We ran HSE06 on a Si-on-C antisite in zincblende SiC (total magnetization (μB): 1 for q = +1, 0 for q = 0) (remark: such energies were too low in their lab check) and found that its vertical luminescence energy for conduction-band electron capture, initial defect charge +1 is 1.51 eV, its vertical optical ionization energy, electron to the conduction band, initial charge state 0 is 2.19 eV and its vertical valence-band-to-defect transition energy, initial charge +1 is 0.72 eV.